DFT results

tetragonal terbium disulfide (TbS2) in P4/nmm; r2SCAN+rVV10; D_calc 6.27 g/cc; E_compound − E_competing phases 65 meV per atom; D(E_F) 0.14 per eV per atom
BeSO4 in I-4; G0W0 with the Bethe-Salpeter equation (from r2SCAN); lowest direct exciton energy (G0W0+BSE) 9.66 eV; calculated excitonic binding energy entering the optical bandgap 1.65 eV
LaVO2N in P212121; r2SCAN; E_compound − E_competing phases 16 meV per atom
inverse Heusler RhFe2Si; PBE; D_calc 8.26 g/cc; E_compound − E_competing phases 61 meV per atom; E_coh per atom 5.41 eV/atom; D(E_F) 0.42 per eV per atom
ZrTiSe4 in P2/m; HSE06; calculated min. direct gap 0.64 eV
rhombohedral MnHgS2 in R3m; r2SCAN; cell volume per atom 23.7 Å3/atom
double perovskite Ca2MnReO6 in P21/c; r2SCAN; incompressibility 130 GPa
cubic beryllium tungstate (BeWO4) in F-43m; HSE06; cell volume per atom 19.7 Å3/atom